Calculations on a sheet of Zn2NBr (-2% biaxial strain in its plane) with PET-OMat-S (machine-learned potential) yield a lowest optical phonon frequency at Γ (imaginary shown as negative) of 70.54 cm⁻¹.
With SevenNet-l3i5 (machine-learned potential), we obtain for Mg2ZrTiO6 (space group P4/mmm, No. 123) a lowest optical phonon frequency at Γ (imaginary shown as negative) of -307.0 cm⁻¹.
With MACE-MPA-0 (machine-learned potential), we obtain for FeCo2Pt3Ni2 (space group P4mm, No. 99) a lowest optical phonon frequency at Γ (imaginary shown as negative) of 55.90 cm⁻¹.
With WC, we obtain for hafnium monosilicide (space group Cmmm, No. 65) a lowest optical phonon frequency at Γ (imaginary shown as negative) of 82.38 cm⁻¹.
Calculations on anatase HfO2 (space group I41/amd) (-1% biaxial strain in the (001) plane) with vdW-DF yield a lowest optical phonon frequency at Γ (imaginary shown as negative) of 110.4 cm⁻¹.
Calculations on CuZnS2 (space group P3m1, No. 156) (+2% equibiaxial strain in (0001)) with DFT-PBEsol yield a lowest optical phonon frequency at Γ (imaginary shown as negative) of 68.56 cm⁻¹.
Calculations on LiGaSe2 (space group I-42d) with PET-OMat-S (machine-learned potential) yield a lowest optical phonon frequency at Γ (imaginary shown as negative) of 72.11 cm⁻¹.
With MACE-MPA-0 (machine-learned potential), we obtain for YNbO4 (space group P21/c) a lowest optical phonon frequency at Γ (imaginary shown as negative) of -178.5 cm⁻¹.
Calculations on NiWF6 (space group R-3, No. 148) with DFT-PBE (remark: doubtful) yield a lowest optical phonon frequency at Γ (imaginary shown as negative) of 122.4 cm⁻¹.
With DFT-PBEsol, we obtain for MgZnO2 (space group R-3m, No. 166) ((0001) in-plane biaxial strain of -4.5%, no out-of-plane cell relaxation) a lowest optical phonon frequency at Γ (imaginary shown as negative) of 198.6 cm⁻¹ and an average high-frequency dielectric constant of 3.843.
With r²SCAN+D3(BJ)-ATM, we obtain for sulvanite (Cu3VS4) a lowest optical phonon frequency at Γ (imaginary shown as negative) of 92.94 cm⁻¹, an average high-frequency dielectric constant of 6.976, a mean long-wavelength refractive index of 2.641 and an optical anisotropy Δn (n_e − n_o) of 0.000.
With DFT-PBEsol, we obtain for RbKPtI6 (space group F-43m) a lowest optical phonon frequency at Γ (imaginary shown as negative) of -27.13 cm⁻¹.